{"compound": "Bi2LaAlO6", "space_group": "R3, no. 146", "method": "WC", "remark": "doubtful: it includes the strain energy of another functional's geometry", "E_form [eV atom⁻¹]": -2.13}
{"compound": "AgSc2CSn", "space_group": "P4/mmm, no. 123", "method": "AM05", "remark": "doubtful: it includes the strain energy of another functional's geometry", "E_form [eV atom⁻¹]": -0.35}
{"compound": "In3GaSe4", "space_group": "R3m", "method": "PET-MAD-S 1.6+D3(BJ) (machine-learned potential)", "E_form [eV atom⁻¹]": -0.66}
{"compound": "LuIn3C3", "space_group": "P63/mmc, no. 194", "method": "optB86b-vdW", "remark": "doubtful: it includes the strain energy of another functional's geometry", "E_form [eV atom⁻¹]": 0.47}
{"compound": "Zn2Ge2As3P", "space_group": "C2, no. 5", "method": "DFT (r2SCAN)", "E_form [eV atom⁻¹]": -0.24}
{"compound": "GdS2 (gadolinium disulfide)", "space_group": "P21/c, no. 14", "method": "PET-OMat-S (machine-learned potential)", "E_form [eV atom⁻¹]": -1.75}
{"compound": "LaTa2Ge2", "space_group": "I4/mmm", "method": "DFT-LDA", "remark": "doubtful: it includes the strain energy of another functional's geometry", "E_form [eV atom⁻¹]": -0.54}
{"compound": "Sn3C2Si3", "space_group": "P3m1", "method": "DFT (PBEsol)", "E_form [eV atom⁻¹]": 0.20}
{"compound": "CuNiS2", "space_group": "P63/mmc", "method": "DFT (PBEsol)", "E_form [eV atom⁻¹]": -0.23}
{"compound": "Mn2FeGaN", "space_group": "P4/mmm, no. 123", "method": "DFT (r2SCAN)", "E_form [eV atom⁻¹]": -0.29}
{"compound": "B2Sb3N4P", "space_group": "I-4m2, no. 119", "method": "DFT (PBEsol)", "E_form [eV atom⁻¹]": 0.38}
{"compound": "Cs3NaNb4O12", "space_group": "Im-3m, no. 229", "method": "SevenNet-0 (machine-learned potential)", "E_form [eV atom⁻¹]": -2.27}
{"compound": "KAuS2", "space_group": "Cmcm, no. 63", "method": "DFT (PBEsol)", "E_form [eV atom⁻¹]": -0.57}
{"compound": "NbHfPt2Te8", "space_group": "C2/m, no. 12", "method": "rVV10", "E_form [eV atom⁻¹]": -0.42}
{"compound": "MgCuAgI4", "space_group": "Aem2, no. 39", "method": "hybrid DFT (HSE06)", "E_form [eV atom⁻¹]": -0.79}
{"compound": "La2Rh3Ag", "space_group": "R-3m, no. 166", "method": "vdW-DF3-opt1", "E_form [eV atom⁻¹]": -0.55}
{"compound": "Sr8Ir4CoPd3", "space_group": "R3m, no. 160", "method": "SevenNet-0 (machine-learned potential)", "E_form [eV atom⁻¹]": -0.24}
{"compound": "Ti2ReGa2", "space_group": "P4/mbm, no. 127", "method": "DFT (PBEsol)", "E_form [eV atom⁻¹]": -0.41}
{"compound": "Cu7Al", "space_group": "Fm-3m", "method": "PET-OMAD-S (machine-learned potential)", "E_form [eV atom⁻¹]": -0.09}
{"compound": "SnGeSi4", "space_group": "P-3m1", "method": "SevenNet-l3i5 (machine-learned potential)", "E_form [eV atom⁻¹]": 0.08}
{"compound": "BaSrPbRuO6", "space_group": "F-43m, no. 216", "method": "OFR2", "remark": "not the ground state", "E_form [eV atom⁻¹]": -1.83}
{"compound": "TiRh6Ga", "space_group": "P4/mmm, no. 123", "method": "PET-OMat-S (machine-learned potential)", "E_form [eV atom⁻¹]": -0.46}
{"compound": "Co2PtNi2Al5", "space_group": "Amm2, no. 38", "method": "DFT (r2SCAN)", "remark": "doubtful: it includes the strain energy of another functional's geometry", "E_form [eV atom⁻¹]": -0.67}
{"compound": "BaCaZr2O6", "space_group": "Amm2", "method": "DFT (r2SCAN)", "E_form [eV atom⁻¹]": -3.57}
{"compound": "Rb4NaH5", "space_group": "R-3m, no. 166", "method": "SevenNet-0 (machine-learned potential)", "E_form [eV atom⁻¹]": -0.17}
{"compound": "Lu3Si5N9O", "space_group": "Pbcm", "method": "hybrid DFT (HSE06)", "E_form [eV atom⁻¹]": -1.63}
{"compound": "Au4Zn2Al", "space_group": "I4/mmm, no. 139", "method": "DFT (PBEsol)", "E_form [eV atom⁻¹]": -0.23}
{"compound": "MgIrCuZn", "space_group": "Pmmm", "method": "TPSS", "remark": "doubtful: it includes the strain energy of another functional's geometry", "E_form [eV atom⁻¹]": -0.21}
{"compound": "RuPt3Al4", "space_group": "P4/mmm", "method": "optPBE-vdW", "E_form [eV atom⁻¹]": -0.90}
{"compound": "Sn3S2Se2Te2", "space_group": "P3m1", "system": "P3m1 order with 0% unlike pairs", "method": "r2SCAN+D3(BJ)", "E_form [eV atom⁻¹]": -0.33}
{"compound": "CaMn2NbO6", "space_group": "P1, no. 1", "method": "r2SCAN+rVV10", "E_form [eV atom⁻¹]": -2.68}
{"compound": "SiGeO4", "space_group": "Cmmm, no. 65", "method": "SevenNet-0+D3(BJ) (machine-learned potential)", "E_form [eV atom⁻¹]": -2.24}